Formula	Functional	Remark	Calculated band gap of the bottom layer [eV]	Calculated band gap of the top layer [eV]
Mo0.5W0.5Se2 on ZrNCl	HSE06 with r2SCAN's spin-orbit shift	-	2.88	1.76
monolayer MgAl2S4 stacked on monolayer ZrS3	HSE06 with r2SCAN's spin-orbit shift	-	2.01	3.02
PtTeSe on MoSe2	HSE06 with r2SCAN's spin-orbit shift	-	1.79	1.13
WSTe on BiTeI	HSE06 with r2SCAN's spin-orbit shift	unreliable, as it has next to no gap	1.17	1.65
monolayer Mg(OH)2 stacked on monolayer SnS2	HSE06 with r2SCAN's spin-orbit shift	unreliable, as it has next to no gap	2.46	4.69
monolayer HfNBr stacked on monolayer PbI2	HSE06 with r2SCAN's spin-orbit shift	-	2.54	2.97
monolayer InOBr stacked on monolayer SnSe2	HSE06 with r2SCAN's spin-orbit shift	-	1.45	3.65
monolayer HfSSe stacked on monolayer PdSe2	HSE06 with r2SCAN's spin-orbit shift	-	2.25	1.41
monolayer Mo0.25W0.75Te2 stacked on monolayer WTe2	HSE06 with r2SCAN's spin-orbit shift	-	1.14	1.22
WSi2N4 on MoS2	HSE06 with r2SCAN's spin-orbit shift	-	2.07	2.73
MgI2 on SnSe2	HSE06 with r2SCAN's spin-orbit shift	-	1.45	4.25
monolayer WSeTe stacked on monolayer InSe	HSE06 with r2SCAN's spin-orbit shift	-	2.39	1.49